Task: estimate the HSE06 result for a carbon substitutional on antimony in GaAlSb2 [I-42d].
Answer: E(-/0) - E_VBM 0.02 eV and E_CBM - E(-/0) 1.39 eV

Task: estimate the HSE06 result for Br on Se's site in Mg3Se2S [Cc] (site 4a at 0.38 0.08 0.13).
Answer: E(0/+) - E_VBM 3.77 eV and E_CBM - E(0/+) 0.08 eV